First-principles data

We ran r²SCAN on triclinic Ag2O7S2 [P-1] and found that its mass density is 4.57 g/cm3, its E_hull (compound itself excluded from the hull) is -48 meV per atom and its E_coh is 3.92 eV per atom.
When triclinic AgAs8Cd7Sb8Sn8 [P1] is calculated with r²SCAN+rVV10, the mass density is 5.76 g/cm3, the E_hull (compound itself excluded from the hull) is 35 meV per atom, the E_coh is 2.80 eV per atom and the N(E_F) is 0.22 per eV per atom.